Calculated properties

1. CCHCH(O)CHCC/Ru(10-11): optB88-vdW//rev-vdW-DF2 (remark: the same calculation in rev-vdW-DF2 missed its lab check) formation energy (against CH4(g), H2O(g) and H2(g)) 5.70 eV
2. BH2 adsorbed on (CH3)3CN-precovered Mo(110) with 2.9 (CH3)3CN per nm², 1.75 nm² surface supercell: rev-vdW-DF2 (remark: this method missed its lab check on clean surfaces) formation energy (against BH3(g) and H2(g)) -2.37 eV
3. O interstitial in amorphous InGaZnO4 (cooling rate 3 K/ps), Fermi energy at the conduction band edge, ½O2 reference, site relaxing to an O–O peroxide dimer in the 0 charge state, with Ga at 2.02 Å and In at 2.22 Å on one end, two In at 2.16 and 2.24 Å on the other: DD-PBE0 (remark: a learned potential made the glass; not checked against measurements, and a related check on crystals missed; a single hole may be bound too weakly; one site in one model) formation energy (charge -1) 0.11 eV